DFT (r2SCAN) run on triclinic copper zirconium oxide (Cu₄ZrO₄) (P-1) finished: largest site-resolved magnetic moment = 0.60 μB, net magnetization = 0.00 T, abs((N_↑ − N_↓)/(N_↑ + N_↓)) at EF = 0.00 %, energy by which FM order is favored over the best competing order = -15.5 meV per magnetic atom